Compound	Case	Theory	Remark	Result
reaction TiBr* + H* → Ti* + HBr* on Si/Ti-terminated C54-TiSi2(131) (axes a < b < c)	-	optB88-vdW//rev-vdW-DF2	this method puts whole depositions too far uphill	reaction energy for separately adsorbed reactants and products 2.31 eV
a-Si₄O₅N₂	reaction Si-N + HCl → Si-Cl + H-N of one molecule with one Si-N bond, a single 1.73 Å bond taken as typical, Si under attack has 2 Si–O and 2 Si–N bonds, leaving N bridges 3 Si with angles of 107° and 129° to the attacked bond	PBE0-D3(BJ) on r2SCAN+rVV10 geometries	the same calculation in r2SCAN+rVV10 missed its lab check on reaction energies; a learned potential made the glass; the attacked bond doesn't fully break	E(product) − E(empty glass) − E(free molecule) 1.06 eV
cyclo[CCHCHCHCH]_ads → cyclo[CCCHCHCH]_ads + H_ads at the Hf/N-terminated HfN(100) surface	-	r2SCAN+rVV10//rev-vdW-DF2	not checked against measurements	reaction energy for separately adsorbed reactants and products 0.43 eV
ZnCl₂(ads) → ZnCl(ads) + Cl(ads) on Ru(0001) at a Zn precoverage of 15.7 nm⁻²	1.02 nm² of surface per periodic cell	optB88-vdW//rev-vdW-DF2	this method puts whole depositions too far uphill	reaction energy for separately adsorbed reactants and products -0.10 eV
C₂H₅* → CH₃CH* + H* on Ir(100)	-	RPBE//rev-vdW-DF2	not checked against measurements	reaction energy for separately adsorbed reactants and products -0.37 eV
AlH(CH₃)₂Cl* dissociating to AlH(CH₃)₂* + Cl* on Al/Cu-terminated θ-CuAl₂(101)	-	r2SCAN+rVV10//rev-vdW-DF2	this method puts whole depositions too far uphill; a bond is so stretched that an adsorbate may be little more than its pieces	reaction energy for separately adsorbed reactants and products 0.05 eV
chlorinated (1̄11) facet of m-HfO₂ carrying 9.2 Cl per square nanometre	ligand transfer Cl* + CF3COOH → CF3COO* + HCl, which hands CF3COO to a top Hf atom (originally bonded to 4 O and 3 Cl), simulation cell with a 1.31 nm² cross-section parallel to the surface	RPBE//r2SCAN+rVV10	not checked against measurements; a far lower form of the product probably exists; includes the strain of a crowded layer; the product has a lower form	ΔE_r from isolated reactants to desorbed products 0.78 eV; desorption energy of the volatile product -0.02 eV
amorphous AlOF	ligand transfer F* + Ga(CH3)3 → CH3* + GaF(CH3)2, which hands CH3 to a top Al atom (originally bonded to 4 F and 2 O), 1.39 nm² cell	RPBE//r2SCAN+rVV10	not checked against measurements; one site of one small amorphous model; the ligand ends on another atom; the starting site has a lower form	ΔE_r from isolated reactants to desorbed products 0.89 eV; desorption energy of the volatile product -0.11 eV
the reaction AlH(CH3)2* → Al(CH3)2* + H* on Al/Ir-terminated IrAl(110) precovered with 2.9 CH2CHCH2 per nm²	1.02 nm² cell	r2SCAN+rVV10//rev-vdW-DF2	this method puts whole depositions too far uphill	reaction energy for separately adsorbed reactants and products -0.07 eV
CCHCH₂CHCCHCO* → CHCCHCH₂CHC* + CO* on Pt(111)	-	rev-vdW-DF2	not checked against measurements	reaction energy for separately adsorbed reactants and products -0.30 eV
amorphous SiO₂ with a surface OH density of 4.1 nm⁻²	reaction O-H* + (O)2Ta(NMe2)3* → (O)3Ta(NMe2)2* + HNMe2 (later ligand exchange; following O-H* + Ta(NMe2)5 → O-Ta(NMe2)4* + HNMe2 and then O-H* + O-Ta(NMe2)4* → (O)2Ta(NMe2)3* + HNMe2; the grafted Ta is bonded to two O of the surface), calculated in a cell of 1.45 square nanometers	RPBE//r2SCAN+rVV10	not checked against measurements; one patch of a glass that a learned potential made	energy of reaction including desorption of the gaseous product -0.66 eV; ΔE_r to the adsorbed state, before desorption -0.25 eV; E_des of the gas-phase product -0.41 eV
SiCl₄(ads) → SiCl₃(ads) + Cl(ads) on Mo₃Si(110) (Si termination, Si precoverage 5.9 nm⁻²)	1.35 nm² of surface per periodic cell	optB88-vdW//rev-vdW-DF2	not checked against measurements	reaction energy for separately adsorbed reactants and products -0.12 eV
reaction Al(hfac)I2* → AlI2* + hfac* on Al/Cu-terminated η2-CuAl(001) (axes b < c < a)	hfac: hexafluoroacetylacetonate	optB88-vdW//rev-vdW-DF2	this method puts whole depositions too far uphill	reaction energy for separately adsorbed reactants and products 0.15 eV
reaction ScBr3* + SiH3* → ScBr2* + SiH3Br* on Sc/Si-terminated ScSi(010) (axes c < a < b)	-	r2SCAN+rVV10//rev-vdW-DF2	this method puts whole depositions too far uphill	reaction energy for separately adsorbed reactants and products 1.75 eV
the reaction Ta(CH3O)4N* + H* → Ta(CH3O)3N* + CH3OH* on N-terminated ε-TaN(10-11)	-	optB88-vdW//rev-vdW-DF2	this method puts whole depositions too far uphill	reaction energy for separately adsorbed reactants and products 0.67 eV
amorphous Si₃N₄ slab bearing 4.3 NH₂ and 4.3 NH per square nanometer of surface	etch step (*N)SiF3 + HF(g) → *NH + SiF4(g) (HF breaking the last Si-N back bond; once the site has reacted with 2 HF), Si site with initial Si-F bond lengths of 1.57, 1.58 and 1.59 Å and Si-N of 1.68 Å, cleavage of the 1.68 Å bond, 1.16 nm² surface cell	rev-vdW-DF2//r2SCAN+rVV10	not checked against measurements; its edge-sharing tetrahedra may be unusually reactive; one patch of a glass that a learned potential made; one site of one small amorphous model; the reference surface relaxed to a lower form; the surface is metastable, as it has a lower form	relative energy of the separated products (separated reactants = 0) -0.80 eV; E(adsorbed products) − E(separated reactants) -1.09 eV; desorption energy E_des of the volatile product 0.29 eV